C5H6O6U in P2_1/c / r²SCAN+rVV10 shifted to the HSE06 gap / direct absorption onset at α = 1 μm⁻¹ 4.73 eV / theoretical absorption onset energy minus bandgap 0.06 eV / direct absorption onset at α = 10 μm⁻¹ 4.91 eV / direct optical absorption coefficient α at λ = 589 nm 0.00 per μm / maximum theoretical PV efficiency for a 0.5-micrometer-thick absorber (direct absorption only) 0.0 %
CaLaAgSi3 in Fmmm / r2SCAN / 3p orbital population per Si atom (occupied states) 3.1 / mean energy of the filled silicon 3p states measured from the Fermi level -3.29 eV
Ni5Ir in Amm2 / r2SCAN / theoretical bandgap energy 0.0 eV
Ba2Y(CO3)2F3 in Pbcn / r2SCAN / 5p orbital population per Ba atom (occupied states) 5.9 / barium 5p band centre (filled states only, valence band top at zero) -10.21 eV / 4d orbital population per Y atom (occupied states) 1.1 / yttrium 4d band centre (filled states only, valence band top at zero) -3.47 eV / 2p orbital population per C atom (occupied states) 1.4 / carbon 2p band centre (filled states only, valence band top at zero) -5.60 eV